{"compound": "Ag5IrCa6", "space_group": "Cmmm", "method": "r2SCAN", "mean Ca Bader volume [Å³]": 14.5, "mean Ir Bader volume [Å³]": 36.6, "mean Ag Bader volume [Å³]": 32.7}
{"compound": "Cr2Se3S", "space_group": "P3m1", "method": "r2SCAN+rVV10", "mean Cr Bader volume [Å³]": 9.8, "mean Se Bader volume [Å³]": 24.8, "mean S Bader volume [Å³]": 22.7}
{"compound": "GaCr2W", "space_group": "P4/mmm", "method": "r2SCAN", "mean W Bader volume [Å³]": 17.1, "mean Cr Bader volume [Å³]": 11.4, "mean Ga Bader volume [Å³]": 15.0}
{"compound": "ZnSr2Ge3", "space_group": "P6_3/mmc", "method": "r2SCAN", "mean Sr Bader volume [Å³]": 19.9, "mean Zn Bader volume [Å³]": 19.7, "mean Ge Bader volume [Å³]": 29.8}
{"compound": "rubidium rhodizonate (RbC3O3)", "space_group": "C2/m", "method": "r2SCAN", "mean Rb Bader volume [Å³]": 25.8, "mean C Bader volume [Å³]": 7.1, "mean O Bader volume [Å³]": 16.9}
{"compound": "MoWTe2Se2", "space_group": "P-6m2", "method": "r2SCAN+rVV10", "mean W Bader volume [Å³]": 14.9, "mean Mo Bader volume [Å³]": 15.5, "mean Te Bader volume [Å³]": 28.8, "mean Se Bader volume [Å³]": 25.1}
{"compound": "Ta2Cu3K3S8", "space_group": "C2/c", "method": "r2SCAN+rVV10", "mean K Bader volume [Å³]": 21.9, "mean Cu Bader volume [Å³]": 13.9, "mean Ta Bader volume [Å³]": 13.9, "mean S Bader volume [Å³]": 31.7}
{"compound": "YbNaP2S6", "space_group": "P-1", "method": "r2SCAN+rVV10", "mean Na Bader volume [Å³]": 10.2, "mean Yb Bader volume [Å³]": 16.0, "mean P Bader volume [Å³]": 10.6, "mean S Bader volume [Å³]": 30.5}
{"compound": "AlLa2Ge", "space_group": "Amm2", "method": "r2SCAN", "mean La Bader volume [Å³]": 27.0, "mean Al Bader volume [Å³]": 25.0, "mean Ge Bader volume [Å³]": 33.9}
{"compound": "CsCl-type HgLa", "method": "r2SCAN", "mean La Bader volume [Å³]": 25.4, "mean Hg Bader volume [Å³]": 33.7}
{"compound": "Sr5Zr3F22", "space_group": "P21212", "method": "r2SCAN", "mean Sr Bader volume [Å³]": 16.0, "mean Zr Bader volume [Å³]": 9.4, "mean F Bader volume [Å³]": 13.5}
{"compound": "Cs3Rb2NpS6", "space_group": "C2/m", "method": "r2SCAN+rVV10", "mean Cs Bader volume [Å³]": 39.6, "mean Rb Bader volume [Å³]": 28.2, "mean Np Bader volume [Å³]": 16.8, "mean S Bader volume [Å³]": 35.0}
{"compound": "YMnSi2", "space_group": "Cmcm", "method": "r2SCAN", "mean Y Bader volume [Å³]": 14.9, "mean Mn Bader volume [Å³]": 13.4, "mean Si Bader volume [Å³]": 19.4}
{"compound": "RhPt3Si4", "space_group": "Pm", "method": "r2SCAN", "mean Rh Bader volume [Å³]": 16.6, "mean Pt Bader volume [Å³]": 19.7, "mean Si Bader volume [Å³]": 10.5}
{"compound": "Ca3GaN3", "space_group": "Cmcm", "method": "r2SCAN", "mean Ca Bader volume [Å³]": 13.2, "mean Ga Bader volume [Å³]": 16.2, "mean N Bader volume [Å³]": 18.4}
{"compound": "Mn3Sr5O12F", "space_group": "P6_3/m", "method": "r2SCAN+U", "mean Sr Bader volume [Å³]": 16.9, "mean Mn Bader volume [Å³]": 7.7, "mean O Bader volume [Å³]": 15.9, "mean F Bader volume [Å³]": 19.0}
{"compound": "Sc4SiS2", "space_group": "Cmcm", "method": "r2SCAN", "mean Sc Bader volume [Å³]": 12.8, "mean Si Bader volume [Å³]": 33.6, "mean S Bader volume [Å³]": 25.0}
{"compound": "Al2Ni9V", "space_group": "P4/mmm", "method": "r2SCAN", "mean V Bader volume [Å³]": 8.9, "mean Ni Bader volume [Å³]": 12.4, "mean Al Bader volume [Å³]": 5.1}
{"compound": "Zn3MgCa4", "space_group": "R-3m", "method": "r2SCAN", "mean Ca Bader volume [Å³]": 16.2, "mean Mg Bader volume [Å³]": 30.4, "mean Zn Bader volume [Å³]": 37.5}
{"compound": "Au4Zr", "space_group": "Pnma", "method": "r2SCAN", "mean Zr Bader volume [Å³]": 12.8, "mean Au Bader volume [Å³]": 19.4}
{"compound": "Mn4CuZnN2", "space_group": "Amm2", "method": "r2SCAN", "mean Mn Bader volume [Å³]": 10.5, "mean Cu Bader volume [Å³]": 15.3, "mean Zn Bader volume [Å³]": 15.7, "mean N Bader volume [Å³]": 9.8}
{"compound": "CuMgZnF6", "space_group": "P42nm", "method": "r2SCAN+U", "mean Cu Bader volume [Å³]": 8.8, "mean Mg Bader volume [Å³]": 4.5, "mean Zn Bader volume [Å³]": 8.6, "mean F Bader volume [Å³]": 13.1}
{"compound": "hexagonal barium titanium selenide", "method": "r2SCAN+rVV10", "mean Ba Bader volume [Å³]": 27.3, "mean Ti Bader volume [Å³]": 9.4, "mean Se Bader volume [Å³]": 30.6}
{"compound": "UTm2Na2S6", "space_group": "C2/m", "method": "r2SCAN", "mean Na Bader volume [Å³]": 9.6, "mean Tm Bader volume [Å³]": 14.4, "mean U Bader volume [Å³]": 19.5, "mean S Bader volume [Å³]": 33.3}